Computed values

PBEsol predicts that ordered Ag<sub>2</sub>AuTa<sub>0.5</sub>Nb<sub>0.5</sub>S<sub>4</sub> [P-4m2] (-3% biaxial strain in the (001) plane, other dimensions held) (remark: without LO-TO splitting) has a highest zone-center phonon of 383 cm-1.

BEEF-vdW predicts that In<sub>2</sub>NP [P3m1] (remark: without LO-TO splitting) has a highest zone-center phonon of 499 cm-1.